| crystal | space group | functional | lowest ω_opt(Γ) (< 0 if imaginary) [1/cm] |
|---|---|---|---|
| RbAlBiH | P3m1 | SG4 | 67.40 |
| W₂CoNiAl₄ | P4mm | DFT-PBEsol | 57.53 |